| Crystal | Space group | System | Functional | Remark | Mean electron effective mass [electron masses] |
|---|---|---|---|---|---|
| ScSb3Se2Te4 | Pm | - | DFT-LDA | - | 0.26 |
| Ga2ScInO6 | P1 | - | r2SCAN meta-GGA | - | 0.32 |
| Zr2TiSiO8 | I-4m2 | - | DFT (PBE) | - | 1.62 |
| IrSbS | Pmn21 | - | LAK | - | 0.53 |
| CdSnS2 | R3m | - | PBE+D3(BJ) | - | 0.57 |
| Hg3B2O6 | R-3c | sheet, 1 layer | DFT-LDA | - | 0.61 |
| aluminum niobate | Pnc2 | - | DFT (PBEsol) | doubtful | 3.16 |
| cadmium chloride | R-3m | 2D form, N = 5 layers | r2SCAN meta-GGA | - | 0.38 |